Q: What does ωB97M-V/C-PCM//B3LYP-D4 with no outer waters give for the aqueous half-reaction [MoO(OH)3(H2O)] + H2O + H⁺ + e⁻ ⇌ [Mo(OH)4(H2O)2] (remark: the same calculation in ωB97M-V/SMD missed its lab check)?
A: The standard half-cell reduction potential versus SHE is -0.39 V.

Q: What does PBE0-D3(BJ)/SMD//B3LYP-D4 with 12 explicit outer waters give for the aqueous half-reaction [MoOF3(OH)(H2O)] + H⁺ + e⁻ ⇌ [MoOF3(H2O)2] (remark: the method's mean absolute error on like measurements is 0.19 V; a species often fell apart among outer waters)?
A: The standard half-cell reduction potential versus SHE is 1.02 V.

Q: What does PBE0-D3(BJ)/SMD//B3LYP-D4 with 12 explicit outer waters give for the aqueous [AuCl(OH)(H2O)2]⁺/[AuCl(OH)]⁻ redox couple (2 e⁻, 2 H2O released on reduction) (remark: the method's mean absolute error on like measurements is 0.19 V)?
A: The standard half-cell reduction potential versus SHE is 1.17 V.

Q: What does ωB97M-V/SMD//B3LYP-D4 with 12 explicit outer waters give for the aqueous half-reaction [Co(HO2)(H2O)5]²⁺ + e⁻ ⇌ [Co(HO2)(H2O)5]⁺ (ligand, in any protonation state: peroxide) (remark: the method's mean absolute error on like measurements is 0.19 V; a ligand is largely a radical, so the oxidation state is only formal)?
A: The standard half-cell reduction potential versus SHE is 1.13 V.

Q: What does ωB97M-V/C-PCM//B3LYP-D4 with no outer waters and a literature proton hydration energy give for the aqueous half-reaction [Cu(H2O)6]³⁺ + e⁻ ⇌ [Cu(H2O)6]²⁺ (remark: the same calculation in ωB97M-V/SMD missed its lab check)?
A: The standard half-cell reduction potential versus SHE is 4.52 V.

Q: What does LC-ωPBE-D3(BJ)/SMD//B3LYP-D4 with no outer waters give for the half-cell reaction [VOF2(HF)(H2O)2]⁺ + H⁺ + e⁻ → [VF3(H2O)3]⁺ in water (remark: the same calculation in ωB97M-V/SMD missed its lab check; the method's mean absolute error on like measurements is 0.44 V)?
A: The standard half-cell reduction potential versus SHE is 1.59 V.

Task: estimate the LC-ωPBE-D3(BJ)/SMD//B3LYP-D4 with no outer waters result for the aqueous half-reaction [MoF3(OH)(H2O)2] + H⁺ + e⁻ ⇌ [MoF3(H2O)3] (remark: the same calculation in ωB97M-V/SMD missed its lab check; the method's mean absolute error on like measurements is 0.44 V).
Answer: standard half-cell reduction potential versus SHE 0.01 V

Task: estimate the r²SCAN-D4/SMD//B3LYP-D4 with no outer waters and a literature proton hydration energy result for the aqueous half-reaction [RuO2(H2O)4]²⁺ + 2 e⁻ ⇌ [Ru(OH)4(H2O)2] (remark: the same calculation in ωB97M-V/SMD missed its lab check; the method's mean absolute error on like measurements is 0.26 V).
Answer: standard half-cell reduction potential versus SHE 1.24 V

Q: What does ωB97M-V/C-PCM//B3LYP-D4 with no outer waters give for the 2-electron reduction of aqueous [SnF3(OH)2(H2O)]⁻ to [SnF3]⁻ with uptake of 2 H⁺ and loss of 3 H2O (remark: the same calculation in ωB97M-V/SMD missed its lab check)?
A: The standard half-cell reduction potential versus SHE is 0.34 V.